Simulation summary

According to DD-PBE0 on HSE06 geometries, Se at the O position (Se$_{O}$) in cubic In$_2$O$_3$ (charge +1, spin 1/2, about C1 symmetry, nucleus: Se with 1 O at 2.36 Å and 4 In at 2.42 to 2.90 Å, part of the defect and with the most spin) (remark: this charge is never the stable one; the isotropic part lacks core polarization) has an isotropic part of the ⁷⁷Se hyperfine interaction of 370 MHz and an anisotropic ⁷⁷Se hyperfine coupling constant b (A∥ = a + 2b) of 223 MHz.